gaseous BeCl, name: beryllium monochloride by ωB97X-D3(BJ) -> zero-point energy 0.051 eV, harmonic wavenumber 830 cm-1
gaseous TeCl(NEtMe), name: chloro(ethylmethylamido)tellurium by ωB97X-D3(BJ) -> zero-point energy 3.065 eV